Calculated properties

DFT (PBEsol) gives HfZrTi3N5 in I4mm a N(E) within ~0.4 eV of EF of 0.406 states/eV per atom. DFT (r2SCAN) gives Zn12In in I4/mmm a N(E) within ~0.4 eV of EF of 0.295 states/eV per atom. r²SCAN+SOC gives a neutral Mo vacancy defect (site 3 of 4) in W5Mo7 in P2/m (supercell size: 24 atoms) a N(E) within ~0.4 eV of EF of 0.523 states/eV per atom. HSE03 gives Si substituting for Ge in DyNi2Ge2 in I4/mmm (x_Si = 25%) a N(E) within ~0.4 eV of EF of 0.490 states/eV per atom, a spin polarization around the Fermi energy of -6.78 %, a total spin magnetic moment of the cell of 10.27 μ_B and a largest local spin magnetic moment μ_spin of 5.062 μ_B. DFT (r2SCAN) gives Hf substituting for Zr in MgZrRhCu in F-43m (site fraction 1/8) a N(E) within ~0.4 eV of EF of 0.657 states/eV per atom. r²SCAN+SOC gives Ga substituting for Sn in NiAs-type SnCu in P63/mmc (1 in 16) a N(E) within ~0.4 eV of EF of 0.278 states/eV per atom. DFT (r2SCAN) gives Pt5In in P-62m a N(E) within ~0.4 eV of EF of 0.967 states/eV per atom. DFT (PBEsol) predicts that Cu substituting for Co in CsCoCl3 in P63/mmc (1 in 6) has a N(E) within ~0.4 eV of EF of 0.641 states/eV per atom, a spin polarization around the Fermi energy of -76.39 %, a total spin magnetic moment of the cell of 16 μ_B and a largest local spin magnetic moment μ_spin of 2.474 μ_B. DFT (PBEsol) gives neutral antisite Ni on the La sublattice (7-fold site) in La4Ni3Pb4 in R3 (supercell size: 33 atoms) a N(E) within ~0.4 eV of EF of 0.745 states/eV per atom. DFT (PBEsol) predicts that Ti3Nb2CN4 in I4mm has a N(E) within ~0.4 eV of EF of 0.393 states/eV per atom. hybrid DFT (HSE06) predicts that neutral antisite Se on the Hg sublattice in spinel HgCr2Se4 (supercell size: 28 atoms) has a N(E) within ~0.4 eV of EF of 0.012 states/eV per atom, a total spin magnetic moment of the cell of 24 μ_B and a largest local spin magnetic moment μ_spin of 3.170 μ_B. DFT (PBEsol) predicts that neutral antisite Pt on the Al sublattice (next to 1 Cu and 3 Pt) in PtCuAl4 in C2/m (supercell size: 36 atoms) has a N(E) within ~0.4 eV of EF of 0.357 states/eV per atom. HSE12s predicts that Pd substituting for Rh (14-fold site) in Sc3RhPt3 in R-3 (site fraction 1/4) has a N(E) within ~0.4 eV of EF of 0.384 states/eV per atom. hybrid DFT (HSE06) gives Ag substituting for Mg (next to 1 Bi, 1 In and 10 Mg) in Mg14InBi in P-6m2 (site fraction 1/42) (remark: doubtful) a N(E) within ~0.4 eV of EF of 0.348 states/eV per atom. r²SCAN+SOC predicts that AlPtPd2 in C2/m has a N(E) within ~0.4 eV of EF of 0.688 states/eV per atom. SG4 predicts that Y3Ru3Zn8 in C2/m has a N(E) within ~0.4 eV of EF of 0.614 states/eV per atom. DFT-LDA gives Co substituting for Ir in Ca3Ir2Ge4 in C2/m (site fraction 1/8) a N(E) within ~0.4 eV of EF of 0.435 states/eV per atom. DFT (r2SCAN) gives Sr2Pt4CuAl3 in P-4m2 a N(E) within ~0.4 eV of EF of 0.414 states/eV per atom. hybrid DFT (HSE06) gives a neutral Mg self-interstitial in Mg2Ni3In3 in P63/mcm (supercell size: 32 atoms) a N(E) within ~0.4 eV of EF of 0.215 states/eV per atom. HISS predicts that Ag4In5 in C2/m has a N(E) within ~0.4 eV of EF of 0.266 states/eV per atom. DFT (r2SCAN) gives a neutral Ru vacancy defect (4-fold site) in V2Ru3In in P4/mmm (supercell size: 24 atoms) a N(E) within ~0.4 eV of EF of 0.793 states/eV per atom. hybrid DFT (HSE06) gives a neutral Ti vacancy defect in Ti2RuPt5 in Pbam (supercell size: 32 atoms) a N(E) within ~0.4 eV of EF of 0.458 states/eV per atom. HSEsol predicts that In substituting for Al (next to 6 Al, 3 Cu and 3 W) in WMoCu2Al8 in P312 (1 in 24) has a N(E) within ~0.4 eV of EF of 0.416 states/eV per atom. rMS-RPBEl predicts that Ni6ZnAl8 in R-3 has a N(E) within ~0.4 eV of EF of 0.319 states/eV per atom.